Formula & Space group & System & Functional & Remark & Isotropic part of the ⁹³Nb hyperfine tensor [MHz] & Anisotropic hyperfine constant b of ⁹³Nb (A∥ = a + 2b) [MHz] \\
\hline
monoclinic ZrO2 & P2_1/c, no. 14 & F interstitial defect paired with a Nb substitutional on Zr, charge +1, spin 1/2, about C1 symmetry, nucleus: Nb with 7 O at 1.91 to 2.33 Å, part of the defect, 3.91 Å from the atom with the most spin & PBEsol on HSE06 geometries & transition-metal guests' couplings missed their lab check; a lower, rearranged state exists & 1.38 & 0.33 \\